r2SCAN+rVV10 gives ruthenium monosulfide [P4/nmm] (remark: metallic, and in good metals electrons carry most of the heat) a B/G of 1.98, a P-wave velocity VP of 4.25 km s⁻¹, a speed of sound (transverse waves) of 2.34 km s⁻¹, an average sound speed v_avg of 2.61 km s⁻¹, a ΘD of 296 K and a κL,min of 0.73 W/(m·K).
r2SCAN+rVV10 gives Ba5Bi3F [I4/mcm] a B/G of 1.53, a P-wave velocity VP of 2.89 km s⁻¹, a speed of sound (transverse waves) of 1.71 km s⁻¹, an average sound speed v_avg of 1.89 km s⁻¹, a ΘD of 166 K and a κL,min of 0.30 W/(m·K).
r2SCAN meta-GGA gives CaAg2P4O12 [P4/nbm] a B/G of 2.69, a P-wave velocity VP of 5.62 km s⁻¹, a speed of sound (transverse waves) of 2.80 km s⁻¹, an average sound speed v_avg of 3.14 km s⁻¹, a ΘD of 401 K and a κL,min of 1.1 W/(m·K).
r2SCAN+rVV10 gives RbTbSe2 [R-3m] a B/G of 1.60, a P-wave velocity VP of 3.72 km s⁻¹, a speed of sound (transverse waves) of 2.17 km s⁻¹, an average sound speed v_avg of 2.41 km s⁻¹, a ΘD of 230 K and a κL,min of 0.46 W/(m·K).
r2SCAN meta-GGA gives Ti2Pd3Au [P4mm] (remark: metallic, and in good metals electrons carry most of the heat) a B/G of 3.16, a P-wave velocity VP of 4.84 km s⁻¹, a speed of sound (transverse waves) of 2.28 km s⁻¹, an average sound speed v_avg of 2.57 km s⁻¹, a ΘD of 306 K and a κL,min of 0.84 W/(m·K).
r2SCAN+U predicts that Sr2LaV3O9 [C2/m] has a B/G of 1.72, a P-wave velocity VP of 7.52 km s⁻¹, a speed of sound (transverse waves) of 4.31 km s⁻¹, an average sound speed v_avg of 4.78 km s⁻¹, a ΘD of 628 K and a κL,min of 1.7 W/(m·K).
r2SCAN+U gives Y2NiPdO6 [P21/c] a B/G of 2.44, a P-wave velocity VP of 6.70 km s⁻¹, a speed of sound (transverse waves) of 3.44 km s⁻¹, an average sound speed v_avg of 3.86 km s⁻¹, a ΘD of 512 K and a κL,min of 1.5 W/(m·K).
r2SCAN meta-GGA predicts that Sc2MgAu4Al [R-3m] (remark: metallic, and in good metals electrons carry most of the heat) has a B/G of 4.07, a P-wave velocity VP of 3.79 km s⁻¹, a speed of sound (transverse waves) of 1.63 km s⁻¹, an average sound speed v_avg of 1.84 km s⁻¹, a ΘD of 209 K and a κL,min of 0.57 W/(m·K).